{"formula": "holmium oxysulfide (Ho2O2S)", "sg": "P-3m1, No. 164", "case": "for T = 600 K", "xc": "r²SCAN", "wavenumber below which vibrational modes carry 50% of the heat current [1/cm]": 70, "wavenumber below which vibrational modes carry 90% of the heat current [1/cm]": 153}
{"formula": "Zn2Mn3O8", "sg": "C2/m", "case": "at 300 K", "xc": "r2SCAN+U", "wavenumber below which vibrational modes carry 50% of the heat current [1/cm]": 68, "wavenumber below which vibrational modes carry 90% of the heat current [1/cm]": 220}